MgSiO3 post-perovskite, zirconium-for-magnesium substitution, 1 in 12; vdW-DF-cx; calculated max. energy gap near EF 4.462 eV; calculated gap between the highest occupied and lowest unoccupied levels 0.520 eV [experiment: undoped MgSiO3 (enstatite, Pbca): band gap 8.8 eV (300 K, normal-incidence specular reflectance)]
Hf2InC MAX phase (P63/mmc), neutral carbon vacancy, 32-atom cell; r2SCAN meta-GGA; average outward displacement of the defect's nearest neighbors 0.072 Å; displacement d_max of the most displaced host atom 0.073 Å